1. ZnCo₂Fe (P4/mmm, #123): r2SCAN plasma energy ħω_p 4.11 eV, RMS Fermi velocity 4.14 ×10⁵ m/s, product of resistivity and mean free path 12.9 ×10⁻¹⁶ Ω m², ħω_p,min 2.53 eV, largest principal plasma frequency 4.71 eV, product of bulk resistivity and mean free path (ρ0λ) along the optimal axis 9.71 ×10⁻¹⁶ Ω m²
2. Co₂YSiP (I4mm, #107): r2SCAN plasma energy ħω_p 4.50 eV, RMS Fermi velocity 5.17 ×10⁵ m/s, product of resistivity and mean free path 13.0 ×10⁻¹⁶ Ω m², ħω_p,min 3.90 eV, largest principal plasma frequency 5.50 eV, product of bulk resistivity and mean free path (ρ0λ) along the optimal axis 9.30 ×10⁻¹⁶ Ω m²